formula & symmetry & theory & result \\
\hline
triclinic copper scandium oxide (CuSc3O6) & P-1 & r²SCAN & calculated least direct gap 1.17 eV \\
rhombohedral Al1 Cd2 Sb1 Se2 & R3m & HSE & calculated least direct gap 1.09 eV \\
orthorhombic Ge1 Hf2 O6 & Pbcn & r²SCAN & calculated least direct gap 5.09 eV \\
monoclinic N2 Si1 Yb1 & P2_1/c & HSE & calculated least direct gap 2.77 eV \\
orthorhombic Ag1 B2 Fe2 Mg2 Ni1 O10 & Pbam & r2SCAN+U & calculated least direct gap 0.90 eV \\
trigonal ordered NiHf0.5Zr0.5S3 & P312 & r²SCAN & calculated least direct gap 0.61 eV \\
orthorhombic Cu1 H1 K2 Mn2 S4 & Aem2 & HSE & calculated least direct gap 3.17 eV \\
hexagonal lanthanum indium oxide (LaInO3) & P6_3/mmc & HSE & calculated least direct gap 3.98 eV; density 6.42 g/cm³; energy above competing phases 9 meV/atom \\
gahnite (ZnAl2O4) & - & HSE & calculated least direct gap 5.99 eV \\
rhombohedral Al1 O4 P1 & R3m & HSE & calculated least direct gap 7.00 eV \\
orthorhombic beryllium manganese aluminum oxide (BeMnAl2O6) & Pnma & HSE & calculated least direct gap 3.71 eV; density 4.23 g/cm³; energy above competing phases 15 meV/atom \\
monoclinic Mo2 O7 Si2 & P2_1/c & r2SCAN+U & calculated least direct gap 3.83 eV \\
orthorhombic B1 Ni1 O4 Y1 & Pnma & r2SCAN+U & calculated least direct gap 3.80 eV \\
Mg4Si2O7(OH)2·H2O & Imm2 & HSE & calculated least direct gap 6.52 eV \\
LiCuMgCrO4 & P2/m & r2SCAN+U & calculated least direct gap 1.51 eV \\
trigonal lithium zinc scandium nitride (LiZnScN2) & P3m1 & HSE & calculated least direct gap 3.45 eV \\
monoclinic zirconium molybdenum nitride (Zr3MoN5) & P2_1/m & HSE & calculated least direct gap 0.79 eV; density 6.98 g/cm³ \\
monoclinic manganese scandium hafnium selenide (MnSc2HfSe6) & C2/m & r2SCAN+rVV10 & calculated least direct gap 1.03 eV \\
tetragonal potassium ruthenium oxide (K3RuO3) & P4_2/mnm & HSE & calculated least direct gap 3.11 eV \\
orthorhombic S1 Sb2 Se3 Sn1 & Pnma & r2SCAN+rVV10 & calculated least direct gap 0.73 eV \\
monoclinic lanthanum magnesium nickel oxide (La2MgNiO5) & P2_1/m & r2SCAN+U & calculated least direct gap 3.36 eV \\
rhombohedral hafnium tantalum nitride (HfTaN3) & R-3 & r2SCANh & calculated least direct gap 2.85 eV; density 11.13 g/cm³ \\
triclinic Ca1 Cd3 Na4 O10 Zr2 & P-1 & PBE0 & calculated least direct gap 5.00 eV; density 5.27 g/cm³ \\
monoclinic Au1 Ge2 Rh1 S6 & Pc & r2SCAN+rVV10 & calculated least direct gap 1.45 eV \\